Calculated properties

* strontium yttrium sulfide Sr2YS3 in P-3m1: TPSS (remark: doubtful: it includes the strain energy of another functional's geometry) formation energy per atom -2.2 eV/atom
* zinc indium selenide ZnIn2Se4 in Fd-3m: DFT-PBEsol formation energy per atom -0.5 eV/atom
* Hf-Fe-Rh compound Hf3FeRh2 in P4/mmm: OFR2 formation energy per atom -0.7 eV/atom
* Hf-Zr compound HfZr2 in I4/mmm: DFT-HSE06 (remark: doubtful: it includes the strain energy of another functional's geometry) formation energy per atom 0.1 eV/atom
* Ga7P3AsSb3 in R3m: MS0 (remark: doubtful: it includes the strain energy of another functional's geometry) formation energy per atom -0.2 eV/atom
* ordered HgS0.25Te0.75 in Amm2: DFT (LDA) (remark: doubtful: it includes the strain energy of another functional's geometry) formation energy per atom -0.1 eV/atom
* ordered Al0.5In0.5Se2 in C2/m: r2SCAN+D3(BJ) formation energy per atom -0.6 eV/atom
* TaAu in P4/nmm: BEEF-vdW formation energy per atom -0.1 eV/atom